DFT results

crystal; symmetry; system; theory; result
Zn4SSeTe2; P3m1; -; GGA-PBE; cell volume per atom 25.6 Å³ per atom
rhombohedral Al2 Mg1 O6 Sn1; R32; at 8 GPa; SCAN; effective mass of electrons 0.38 m₀